First-principles data

- Al(CH3CH(CH2)CH3)F2 adsorbed on Al-terminated RuAl(100): detailed balance with unit sticking on optB88-vdW//rev-vdW-DF2 (remark: the same calculation in rev-vdW-DF2 missed its lab check on binding energies) log10(k_des/s⁻¹) at 200 °C -9.6, log10(k_des/s⁻¹) at 300 °C -4.8, log10(k_des/s⁻¹) at 400 °C -1.4
- HMe-amd adsorbed on Al/Rh-terminated RhAl(110), HMe-amd: N,N'-dimethylacetamidine: detailed balance with unit sticking on rev-vdW-DF2 (remark: this method missed its lab check on binding energies) log10(k_des/s⁻¹) at 200 °C 5.9, log10(k_des/s⁻¹) at 300 °C 8.3, log10(k_des/s⁻¹) at 400 °C 10.0
- Al(acac)Cl2 adsorbed on Al/Ni-terminated NiAl(110), acac: acetylacetonate: detailed balance with unit sticking on rev-vdW-DF2 (remark: this method missed its lab check on binding energies) log10(k_des/s⁻¹) at 200 °C 7.3, log10(k_des/s⁻¹) at 300 °C 9.1, log10(k_des/s⁻¹) at 400 °C 10.3
- adsorbed CO₂ on Ru(10-11): detailed balance with unit sticking on r²SCAN+rVV10//rev-vdW-DF2 (remark: the same calculation in rev-vdW-DF2 missed its lab check on binding energies) log10(k_des/s⁻¹) at 200 °C 4.4, log10(k_des/s⁻¹) at 300 °C 6.5, log10(k_des/s⁻¹) at 400 °C 8.0
- AlF2I adsorbed on Al/Ir-terminated IrAl(110): detailed balance with unit sticking on rev-vdW-DF2 (remark: this method missed its lab check on binding energies; a pose with a barely broken bond is lower; some starts fell apart, so it may be short-lived) log10(k_des/s⁻¹) at 200 °C -9.8, log10(k_des/s⁻¹) at 300 °C -5.1, log10(k_des/s⁻¹) at 400 °C -1.9
- CH₃CH₂NHCH₃ on Ni-terminated δ-Ni₂Si(100), axes b < a < c: detailed balance with unit sticking on rev-vdW-DF2 (remark: this method missed its lab check on binding energies) log10(k_des/s⁻¹) at 200 °C 1.5, log10(k_des/s⁻¹) at 300 °C 4.2, log10(k_des/s⁻¹) at 400 °C 6.1
- adsorbed SiH₃N(CH₃)₂ on Ni/Si-terminated NiSi(111): detailed balance with unit sticking on rev-vdW-DF2 (remark: this method missed its lab check on binding energies; some starts fell apart, so it may be short-lived) log10(k_des/s⁻¹) at 200 °C 6.2, log10(k_des/s⁻¹) at 300 °C 8.2, log10(k_des/s⁻¹) at 400 °C 9.6
- Si-terminated PtSi(011) slab (axes b < a < c) carrying adsorbed CH₂CCHCCH: detailed balance with unit sticking on optB88-vdW//rev-vdW-DF2 (remark: the same calculation in rev-vdW-DF2 missed its lab check on binding energies) log10(k_des/s⁻¹) at 200 °C -15.6, log10(k_des/s⁻¹) at 300 °C -9.7, log10(k_des/s⁻¹) at 400 °C -5.5
- SiCl₂F₂ adsorbed on the Si-terminated NbSi₂(10-12) surface: detailed balance with unit sticking on rev-vdW-DF2 (remark: this method missed its lab check on binding energies) log10(k_des/s⁻¹) at 200 °C 13.2, log10(k_des/s⁻¹) at 300 °C 13.6, log10(k_des/s⁻¹) at 400 °C 13.8
- Mo((CH3)3CN)2(N(CH3)2)2 adsorbed on Si-terminated hexagonal MoSi2(10-11): detailed balance with unit sticking on rev-vdW-DF2 (remark: this method missed its lab check on binding energies; some starts fell apart, so it may be short-lived) log10(k_des/s⁻¹) at 200 °C 0.6, log10(k_des/s⁻¹) at 300 °C 4.7, log10(k_des/s⁻¹) at 400 °C 7.5
- adsorbed RhF₅ on Rh(111): detailed balance with unit sticking on r²SCAN+rVV10//rev-vdW-DF2 (remark: the same calculation in rev-vdW-DF2 missed its lab check on binding energies; the slab's lower magnetic state isn't used) log10(k_des/s⁻¹) at 200 °C -40.0, log10(k_des/s⁻¹) at 300 °C -29.9, log10(k_des/s⁻¹) at 400 °C -22.8
- CH₃CH₂CH₃ adsorbed on CsCl-type RuSi(110) with Ru/Si termination: detailed balance with unit sticking on rev-vdW-DF2 (remark: this method missed its lab check on binding energies) log10(k_des/s⁻¹) at 200 °C 11.6, log10(k_des/s⁻¹) at 300 °C 12.2, log10(k_des/s⁻¹) at 400 °C 12.6
- adsorbed Al(CH₃)₂I on Mo(321): detailed balance with unit sticking on optB88-vdW//rev-vdW-DF2 (remark: the same calculation in rev-vdW-DF2 missed its lab check on binding energies; some starts fell apart, so it may be short-lived) log10(k_des/s⁻¹) at 200 °C -13.1, log10(k_des/s⁻¹) at 300 °C -7.6, log10(k_des/s⁻¹) at 400 °C -3.7
- Al(N(CH3)2)2Br adsorbed on Al-terminated Al3Ta(110): detailed balance with unit sticking on optB88-vdW//rev-vdW-DF2 (remark: the same calculation in rev-vdW-DF2 missed its lab check on binding energies) log10(k_des/s⁻¹) at 200 °C -13.0, log10(k_des/s⁻¹) at 300 °C -7.2, log10(k_des/s⁻¹) at 400 °C -3.3
- Al(CH3)3 adsorbed on Cu(111): detailed balance with unit sticking on rev-vdW-DF2 (remark: this method missed its lab check on binding energies) log10(k_des/s⁻¹) at 200 °C 8.6, log10(k_des/s⁻¹) at 300 °C 9.9, log10(k_des/s⁻¹) at 400 °C 10.8
- adsorbed SiO on Ir(111): detailed balance with unit sticking on r²SCAN+rVV10//rev-vdW-DF2 (remark: the same calculation in rev-vdW-DF2 missed its lab check on binding energies) log10(k_des/s⁻¹) at 200 °C -20.5, log10(k_des/s⁻¹) at 300 °C -14.2, log10(k_des/s⁻¹) at 400 °C -9.7